DFT results

compound  system  theory  remark  decadic logarithm of the uptake rate ratio r(Mo(110))/r(SiO$_2$) at 250 °C
bare Mo(110) versus amorphous SiO2 with 4.1 OH per nm²  initial uptake of MoOF4 after the inhibitor bis(dimethylamino)dimethylsilane (100 Pa; a layer with a one-molecule gap in each cell wherever it stays), precursor at 10 Pa  transition-state theory on optB88-vdW//r2SCAN+rVV10 (no better than guessing on published processes)  r2SCAN+rVV10 missed its lab check on sticking probabilities; first steps on ideal surfaces, not a film's selectivity; one patch of a glass that a learned potential made; the slab has a lower form; this approach missed its lab check on selectivity; uptake on Mo(110) is rough  4.5